{"formula": "Al–ligand bond cleavage in Al(N(CH₃)₃)* to give Al* + N(CH₃)₃* on Pt(111)", "xc": "rev-vdW-DF2", "d(Al–N) at the transition state for the bond being cleaved [Å]": 3.31, "transition-state imaginary-mode wavenumber with immobile slab atoms, sign dropped [cm⁻¹]": 82, "q_Bader(ads) at the TS [e]": 1.55, "change in forward activation energy on including zero-point energy [eV]": -0.09}
{"formula": "reaction Al(N(CH3)2)2(Cp)* → Al(N(CH3)2)(Cp)* + N(CH3)2* on Al/Cu-terminated η2-CuAl(001) (axes b < c < a)", "xc": "rev-vdW-DF2", "d(Al–N) at the transition state for the bond being cleaved [Å]": 3.26, "transition-state imaginary-mode wavenumber with immobile slab atoms, sign dropped [cm⁻¹]": 36, "q_Bader(ads) at the TS [e]": -0.62, "change in forward activation energy on including zero-point energy [eV]": -0.02}